Calculations on SrAgOF [P4/nmm] (at 8 GPa) with PBE (remark: without LO-TO splitting) yield a highest optical phonon frequency at Γ of 399 cm-1.
With PET-OMat-S (machine-learned potential), we obtain for Co3Al5 [Pm] (+2% (001) biaxial strain, out-of-plane dimension fixed) a strain energy of 10.10 meV atom⁻¹ and an average in-plane stress (σxx + σyy)/2 (tensile > 0) of 5.883 GPa.